[DFT (PBEsol)] c-boron nitride, H interstitial (H(i)), q = +1 (remark: from a small supercell, whose images affect the defect strongly; rough, as an atom is too loosely held to be harmonic): spring constant for stretching between hydrogen and the closest nitrogen atom = 29.9 eV/Å², spring constant for stretching between hydrogen and the closest boron atom = 7.3 eV/Å², k_stretch(H–N) for the 2nd closest N atom to H = 1.8 eV/Å², bond-stretching force constant between hydrogen and each of its 2nd to 3rd closest boron atoms = 4.0 eV/Å²
[DFT (PBEsol)] aluminum nitride, H interstitial (H(i)), q = +1 (remark: rough, as an atom is too loosely held to be harmonic): spring constant for stretching between hydrogen and the closest nitrogen atom = 37.2 eV/Å², spring constant for stretching between hydrogen and the closest aluminum atom = 2.0 eV/Å², bond-stretching force constant between hydrogen and each of its 2nd to 4th closest aluminum atoms = 1.4 eV/Å²
[HSE06 hybrid DFT] wurtzite InN (space group P63mc), interstitial H, charge +1 (remark: from a small supercell, whose images affect the defect strongly; rough, as an atom is too loosely held to be harmonic): spring constant for stretching between hydrogen and the closest nitrogen atom = 36.0 eV/Å², force constant k of the H–In stretch (3 nearest In atoms) = 2.9 eV/Å², bond-stretching force constant between hydrogen and each of its 2nd to 3rd closest nitrogen atoms = -0.2 eV/Å²